orthorhombic KH₂Te (Cmcm)
functional: r2SCAN meta-GGA
shortest H–H distance: 0.75 angstrom
K–H nearest-neighbor distance: 2.96 angstrom
shortest Te–Te distance: 3.09 angstrom

GaTaO4 (Pna21)
functional: r2SCAN meta-GGA
b-axis hole effective mass: 2.7 m_0
hole eff. mass (a direction): 7.7 m_0
m*_h,∥c: 8.9 m_0

triclinic KPuSn₂Cl₈ (P1̄)
functional: r²SCAN+rVV10
effective mass of electrons: 11.00 m_0

cubic Ba₂NiCuZn₆ (Fm3̄m)
functional: r2SCAN meta-GGA
Ni–Zn nearest-neighbor distance: 2.34 angstrom
Cu–Zn nearest-neighbor distance: 2.41 angstrom
Ba–Zn nearest-neighbor distance: 3.36 angstrom

tetragonal VRh₅Al₄ (P4/mmm)
functional: r2SCAN meta-GGA
logarithmic volume derivative of the magnetic moment: 3.04
bulk modulus: 212 GPa

tetragonal Y₂MgRh (P4/mmm)
functional: r2SCAN meta-GGA
V/N: 24 Å3/atom

monoclinic HfFe₃Zn₉ (C2/m)
functional: r2SCAN meta-GGA
unscreened plasma frequency: 2.96 eV
root-mean-square Fermi velocity: 3.55 ×10⁵ m/s
resistivity–mean free path product (ρλ): 21.4 ×10⁻¹⁶ Ω m²
lowest plasma frequency ω_p: 2.82 eV
max. plasma freq.: 3.20 eV
resistivity scaling figure of merit ρλ for the best axis: 19.0 ×10⁻¹⁶ Ω m²

monoclinic La₄Bi₂N₂S (C2/m)
functional: r²SCAN+rVV10
La–N nearest-neighbor distance: 2.26 angstrom
La–S nearest-neighbor distance: 2.91 angstrom
shortest Bi–Bi distance: 3.20 angstrom

cubic KReCl₆ (F4̄3m)
functional: r²SCAN+rVV10
K-site V_zz: 0.00 ×10²¹ V/m²
Re-site V_zz: 0.00 ×10²¹ V/m²
Cl-site V_zz: 13.7 ×10²¹ V/m²
(V_xx − V_yy)/V_zz at the Cl site: 0.21
abs(C_Q) for Cl: 27.0 MHz
highest ν_NQR(Cl): 13.6 MHz

monoclinic ScCu₂Zn₂Ga₂ (C2/m)
functional: r2SCAN meta-GGA
absorption cross section per unit volume of a small sphere in water from 400 to 700 nm: 16 μm²/μm³
absorption cross section per unit volume of a small sphere in water from 700 to 1350 nm: 4.4 μm²/μm³

tetragonal CsMnSb (P4/nmm)
functional: HSE06 hybrid DFT
theoretical smallest direct gap: 1.41 eV
theoretical energy gap including spin-orbit interaction: 1.31 eV

orthorhombic NaInTe (Cmcm)
functional: r²SCAN+rVV10
abs(C_Q) for In: 363 MHz
highest ν_NQR(In): 57.9 MHz
Te-site V_zz: -23.1 ×10²¹ V/m²
(V_xx − V_yy)/V_zz at the Te site: 0.07

monoclinic C₁₀H₂₀F₂N₂O₂Si₂ (P2₁/c)
functional: r²SCAN+rVV10
O-site V_zz: 10.2 ×10²¹ V/m²
(V_xx − V_yy)/V_zz at the O site: 0.97
abs(C_Q) for O: 6.30 MHz
highest ν_NQR(O): 1.67 MHz
F-site V_zz: 9.85 ×10²¹ V/m²
(V_xx − V_yy)/V_zz at the F site: 0.07

C12H11BrN2O2S (P-1)
functional: r²SCAN+rVV10
V/N: 11 Å3/atom

orthorhombic Ge(N₂H₆)F₆·H₂O (Pnma)
functional: r²SCAN+rVV10
formation energy relative to the convex hull: 65 meV atom⁻¹
atomisation energy per atom: 3.73 eV/atom
theoretical density: 2.75 g cm⁻³

orthorhombic EuGa₂Se₄ (Cccm)
functional: r²SCAN+rVV10
abs(C_Q) for Ga: 9.08 MHz
highest ν_NQR(Ga): 4.70 MHz

monoclinic Tl₂UV₂S₆ (C2/m)
functional: HSE06 hybrid DFT
theoretical smallest direct gap: 0.86 eV

Han blue (BaCuSi₄O₁₀)
functional: r2SCAN meta-GGA
rate of change of the band gap with pressure: 10.8 meV/GPa
theoretical band gap volume deformation potential: -0.95 eV
theoretical V(∂E_g^dir/∂V): -2.42 eV
logarithmic volume derivative of the magnetic moment: 0.02
bulk modulus: 88.1 GPa

cubic PdPtAgSb (F4̄3m)
functional: r2SCAN meta-GGA
electronic density of states at the Fermi level N(E_F): 0.35 per eV per atom

rhombohedral KNa₂TlCl₆ (R3)
functional: r2SCAN meta-GGA
r²SCAN bandgap excluding SOC: 2.95 eV

triclinic MnC₆O₆N₂H₆S₂F₆ (P1̄)
functional: r²SCAN+U+rVV10
rate of change of the band gap with pressure: -69.5 meV/GPa
theoretical band gap volume deformation potential: 0.84 eV
theoretical V(∂E_g^dir/∂V): 1.46 eV
logarithmic volume derivative of the magnetic moment: -0.02
bulk modulus: 12.1 GPa

tetragonal Ca₂Ir₅SnSi₂ (P4/mbm)
functional: r2SCAN meta-GGA
(ρλ)_max (worst transport axis): 43.9 ×10⁻¹⁶ Ω m²

monoclinic Sc₈Ga₂Sn (C2/m)
functional: r2SCAN meta-GGA
Sc–Ga nearest-neighbor distance: 2.79 angstrom
Sc–Sn nearest-neighbor distance: 3.07 angstrom

orthorhombic Cr₃GeC (Cmcm)
functional: r2SCAN meta-GGA
Ge-site V_zz: 10.5 ×10²¹ V/m²
(V_xx − V_yy)/V_zz at the Ge site: 0.03
abs(C_Q) for Ge: 49.9 MHz
highest ν_NQR(Ge): 8.32 MHz
C-site V_zz: 0.35 ×10²¹ V/m²
(V_xx − V_yy)/V_zz at the C site: 0.04

hexagonal LaMg₄Zn (P6̄2m)
functional: r2SCAN meta-GGA
Mg–Zn nearest-neighbor distance: 2.68 angstrom
La–Zn nearest-neighbor distance: 3.15 angstrom

monoclinic Na₃PuTi₂S₆ (C2/m)
functional: r2SCAN meta-GGA
Ti–S nearest-neighbor distance: 2.53 angstrom
Na–S nearest-neighbor distance: 2.74 angstrom
Pu–S nearest-neighbor distance: 2.74 angstrom

monoclinic Pb₂VO(AsO₄)₂ (P2₁/c)
functional: r²SCAN+U
effective mass of electrons along the crystallographic c axis: 1.2 m_0

tetragonal LiNiAlF₆ (P4₂nm)
functional: r²SCAN+U
m*_h,∥c: 40 m_0

K2EuIO6 (Fm-3m)
functional: r2SCAN meta-GGA
density-of-states mass of conduction electrons: 3.2 m_0
effective density of states in the conduction band at 300 K: 1.4e+20 cm^-3
energy distance to the next-lowest conduction band with the same spin orientation: 3.16 eV
E_CBM(opposite spin) − E_CBM: 2.96 eV
m_h*: 2.7 m_0
density-of-states mass m_d* for holes: 4.0 m_0

tetragonal Sr₂MgPt₄Sn₃ (P4̄m2)
functional: r2SCAN meta-GGA
abs(C_Q) for Mg: 4.62 MHz
highest ν_NQR(Mg): 1.39 MHz

monoclinic Na₂Ni(CO₃)(SO₄) (P2₁/m)
functional: r²SCAN+U
magnetic moment per atom: 0.0 μB/atom

rhombohedral KNa₂GdBr₆ (R3)
functional: r²SCAN+rVV10
300 K effective density of valence-band states N_V: 1.2e+20 cm^-3
E(VB) − E(VB−1) in the spin channel of the valence-band maximum: 0.01 eV
splitting between the highest spin-up and highest spin-down valence states: 0.10 eV